Calculated properties

| compound | space group | system | method | result |
|---|---|---|---|---|
| AgCuTl2S4 | I-4, tetragonal | same cell size and shape as AgCuIn2S4 | PBEsol | computed band gap 0.00 eV |
| Si5C3Ge2 | I-4m2, tetragonal | (001) biaxial strain, ε = -1.5% | r2SCAN | volume 13.7 Å³ per atom |
| Ni4SiGe | P-6m2, hexagonal | - | PBEsol | volume 11.0 Å³ per atom |
| K2NiF4-type Ca2SiO4 | I4/mmm | +1% biaxial strain in the (110) plane | HSE06@PBE | computed band gap 6.38 eV |
| Ga2SeS | R3m | - | PBE+D3 | volume 23.4 Å³ per atom |
| Ga4SbAs3 | P-43m, cubic | same cell size and shape as In4SbAs3 | PBEsol+D3(BJ) | bulk modulus 22 GPa |
| Fe6PtGe | P4/mmm, tetragonal | - | r2SCAN | density of states within about 0.2 eV of the Fermi level 0.747 states/eV per atom; spin polarisation near the Fermi level -58.34 %; largest spin moment on one atom 2.954 μB |
| MnFePt2Ni4 | Pmm2, orthorhombic | - | TPSS | computed band gap 0.00 eV |